Calculated properties

Q: What does r²SCAN+rVV10 give for the 121Sb Mössbauer effect in ordered LaSb0.25As0.5P0.25 (space group P2/m, #10)?
A: The Sb Mössbauer shift δ (w.r.t. InSb) is 0.97 mm/s, the electric quadrupole interaction parameter eQV_zz for antimony is 0.33 mm/s, the EFG tensor eigenvalue V_zz for Sb is -0.75 ×10²¹ V/m² and the η of the EFG at Sb is 0.69.